Computed values

PET-OMat-S (machine-learned potential) run on tetragonal Na₃AsSe₄ (P4̄2₁c, #114) finished: elastic constant C44 = 8.70 GPa
PET-OMAD-S (machine-learned potential) run on ScSbSeTe₂, 2D form, -2.4% biaxial strain in its plane (remark: without LO-TO splitting) finished: highest zone-center phonon = 248 cm-1